We ran ωB97M-V//ωB97X-D3(BJ) on the gas-phase dissociation SeMe(SH) → SeMe + SH (remark: not checked against measurements) and found that its bond dissociation energy D_0 is 2.37 eV.
When the gas-phase dissociation Ru(Me-amd)2 → Ru(Me-amd) + Me-amd (Me-amd: N,N'-dimethylacetamidinato) is calculated with B2GP-PLYP-D3(BJ)//ωB97X-D3(BJ) (remark: not checked against measurements; a ground state's spin is unsure), the bond dissociation energy D_0 is 4.71 eV.
We ran ωB97M-V//ωB97X-D3(BJ) on the gas-phase dissociation ZrMeF3 → ZrMeF2 + F (remark: not checked against measurements) and found that its bond dissociation energy D_0 is 6.86 eV.
We ran CCSD(T)//ωB97X-D3(BJ) on the gas-phase dissociation NEt2 → CH3CHNCH2CH3 + H (parent molecule: diethylaminyl radical) (remark: not checked against measurements) and found that its bond dissociation energy D_0 is 1.22 eV.